Computed values

When ordered AuBr0.5I0.5 (P42cm, #101) is calculated with DFT (LDA), the calculated band gap is 0.9 eV.
We ran HISS on K3SbTe3 (R3m) and found that its calculated band gap is 1.8 eV.
Measurements on unstrained Al1 P1 (F-43m) find a band gap of 2.42 eV (298 K). When Al1 P1 (P42/mnm, #136) (in the unit cell of AlAs) is calculated with evGW@r2SCAN, the calculated band gap is 2.8 eV.
We ran PBE0 on Al1 B2 N3 (P3m1, #156) (+1% biaxial strain parallel to (11-20)) and found that its calculated band gap is 5.0 eV.
We ran HSE12s on Cd1 Hf3 N4 (Pm-3m, #221) and found that its calculated band gap is 0.0 eV.
We ran vdW-DF on O4 Sb1 Sc1 (P2/c, #13) and found that its calculated band gap is 3.0 eV.
When Ca3S2Se (P-3m1) is calculated with B3LYP, the calculated band gap is 3.6 eV.
When LaPd2Pt2Ag (Imm2) (on the lattice of SrPd2Pt2Ag) is calculated with vdW-DF-cx+U, the calculated band gap is 0.0 eV.
We ran DD-RSH-CAM on HfThCl8 (I-4m2) and found that its calculated band gap is 5.8 eV.
Measurements on Mg0.5Zn0.5O (alloy) find a band gap of 4.5 eV (film, metastable solid solution). We ran DD-r2SCANH on MgZnO2 (P4/mmm) and found that its calculated band gap is 4.5 eV.
We ran DFT-HSE06 on TaFeCoSi (F-43m) and found that its calculated band gap is 0.0 eV.
We ran DFT-HSE06 on Au1 Ge1 Sc1 (P63mc, #186) (-0.5% [11-20] uniaxial strain) and found that its calculated band gap is 0.0 eV.